- Ba2Zn4SnSi3 in P4mm: r2SCAN meta-GGA (remark: metallic, and in good metals electrons carry most of the heat) ratio of bulk modulus to shear modulus 1.49, longitudinal speed of sound 4.52 km s⁻¹, sound velocity vT (shear mode) 2.69 km s⁻¹, mean sound speed 2.98 km s⁻¹, Debye temperature 318 K, minimum lattice contribution to the thermal conductivity 0.71 W/(m·K)
- Ba4CaAl5Sn in P-6m2: r2SCAN meta-GGA ΔHf -0.44 eV per atom